Al2MnCu in P4/mmm | DFT (PBEsol) | average DOS within approximately ±0.2 eV of the Fermi level 0.454 states/eV per atom | avg. Fermi velocity v_F 4.287 10⁵ m/s | spin polarization P close to the Fermi level -16.40 % | max. atomic spin moment m_s 2.061 μB
Zr2CN (11-20) in R-3m, 9.9 Å thick layer | rVV10 | average DOS within approximately ±0.2 eV of the Fermi level 0.419 states/eV per atom
LiFeP (100) in P4/nmm, 9.1 Å thick layer | r2SCAN+rVV10 (remark: doubtful) | average DOS within approximately ±0.2 eV of the Fermi level 0.545 states/eV per atom
Pb4C3Ge (11-20) in P3m1, 5.9 Å thick layer | DFT (PBE) | average DOS within approximately ±0.2 eV of the Fermi level 0.351 states/eV per atom